Computed values

moissanite-6H (carborundum), initially P63mc, polymorph 2
functional: GFN1-xTB (tight binding)
relative energy vs. the R3m polymorph: -4.70 meV per atom